{"compound": "NiSbS", "space_group": "P213", "system": "(001) surface, 11.7 Å film", "method": "r2SCAN meta-GGA", "remark": "doubtful: it includes the strain energy of another functional's geometry", "surface energy γ [J/m²]": 0.46}
{"compound": "WVN₂(100)", "space_group": "Imm2, No. 44", "system": "t_film = 5.7 Å", "method": "MACE-MPA-0 (machine-learned potential)", "surface energy γ [J/m²]": 1.92}
{"compound": "AlB2-type HfB₂(11-20)", "space_group": "P6/mmm, No. 191", "system": "t_film = 7.8 Å", "method": "vdW-DF", "remark": "doubtful: it includes the strain energy of another functional's geometry", "surface energy γ [J/m²]": 3.42}
{"compound": "WGeSi", "space_group": "I4mm", "system": "(100) surface, 8.2 Å film", "method": "PET-OMat-S (machine-learned potential)", "surface energy γ [J/m²]": 2.16}
{"compound": "h-ScN", "space_group": "P63/mmc", "system": "(11-20) surface, 9.2 Å film", "method": "LAK", "remark": "doubtful: it includes the strain energy of another functional's geometry", "surface energy γ [J/m²]": 1.56}
{"compound": "rutile-type CrO₂(001)", "system": "t_film = 7.3 Å", "method": "WC", "remark": "doubtful: it includes the strain energy of another functional's geometry", "surface energy γ [J/m²]": 1.90}
{"compound": "AuLuGe(11-20)", "space_group": "P6₃mc, No. 186", "system": "t_film = 6.5 Å", "method": "DFT-LDA", "surface energy γ [J/m²]": 1.60}
{"compound": "BiTlSeTe(11-20)", "space_group": "R3m, No. 160", "system": "t_film = 4.4 Å", "method": "r2SCAN meta-GGA", "remark": "doubtful: it includes the strain energy of another functional's geometry", "surface energy γ [J/m²]": 0.22}
{"compound": "fcc Ca", "space_group": "Fm-3m", "system": "(110) surface, 9.6 Å film", "method": "PET-OMat-S (machine-learned potential)", "surface energy γ [J/m²]": 0.47}
{"compound": "PtCrTe₂(11-20)", "space_group": "P-3m1, No. 164", "system": "t_film = 4.2 Å", "method": "DFT (PBEsol)", "surface energy γ [J/m²]": 0.35}
{"compound": "AlPdHf(110)", "space_group": "F-43m, No. 216", "system": "t_film = 8.7 Å", "method": "DFT-LDA", "remark": "doubtful: it includes the strain energy of another functional's geometry", "surface energy γ [J/m²]": 1.75}
{"compound": "CuNi₃(100)", "space_group": "I4/mmm, No. 139", "system": "t_film = 3.5 Å", "method": "DFT (PBE)", "surface energy γ [J/m²]": 1.96}
{"compound": "FeB-type TiSi(010)", "space_group": "Pnma, No. 62", "system": "t_film = 10.9 Å", "method": "MACE-MPA-0 (machine-learned potential)", "surface energy γ [J/m²]": 1.95}
{"compound": "CdMgO₂(110)", "space_group": "P4/mmm, No. 123", "system": "t_film = 6.9 Å", "method": "PW91", "remark": "doubtful: it includes the strain energy of another functional's geometry", "surface energy γ [J/m²]": 0.48}
{"compound": "InGaAlAs3", "space_group": "P3m1", "system": "(11-20) surface, 8.3 Å film", "method": "MACE-MPA-0+D3(BJ) (machine-learned potential)", "surface energy γ [J/m²]": 0.73}
{"compound": "Pd₂GeSi(001)", "space_group": "P2₁, No. 4", "system": "t_film = 10.7 Å", "method": "PET-MAD-S 1.6 (machine-learned potential)", "remark": "doubtful: the cells may differ in a second way, such as a distortion that only some of them made, so their differences needn't come from the stated change", "surface energy γ [J/m²]": 0.61}
{"compound": "ZrHfSe₄(11-20)", "space_group": "R-3m, No. 166", "system": "t_film = 9.9 Å", "method": "DFT (PBE)", "remark": "doubtful: it includes the strain energy of another functional's geometry", "surface energy γ [J/m²]": -0.34}
{"compound": "PtPdSrAs₂(110)", "space_group": "P4/nmm, No. 129", "system": "t_film = 8.9 Å", "method": "DFT (PBE)", "remark": "doubtful: it includes the strain energy of another functional's geometry", "surface energy γ [J/m²]": 0.66}
{"compound": "CuIr₂(101)", "space_group": "I4/mcm, No. 140", "system": "t_film = 7.1 Å", "method": "DFT (PBEsol)", "surface energy γ [J/m²]": 1.52}
{"compound": "B1 ScSb(001)", "system": "t_film = 11.8 Å", "method": "DFT (PBE)", "surface energy γ [J/m²]": 0.52}
{"compound": "VO2(B)", "space_group": "C2/m", "system": "(001) surface, 6.2 Å film", "method": "MACE-MPA-0 (machine-learned potential)", "surface energy γ [J/m²]": 0.57}
{"compound": "FeB4", "space_group": "Pnnm", "system": "(010) surface, 5.3 Å film", "method": "PET-OMat-S (machine-learned potential)", "surface energy γ [J/m²]": 3.87}
{"compound": "chalcopyrite ZnGeP₂(110)", "space_group": "I-42d, No. 122", "system": "t_film = 3.9 Å", "method": "DFT (PBEsol)", "remark": "doubtful: it includes the strain energy of another functional's geometry", "surface energy γ [J/m²]": 0.70}
{"compound": "Ge", "space_group": "P63/mmc", "system": "(0001) surface, 12.4 Å film", "method": "PET-OMAD-S (machine-learned potential)", "surface energy γ [J/m²]": 0.39, "expt.": "Ge (Fd-3m): surface energy = 1.06 J/m² ({111} implied)"}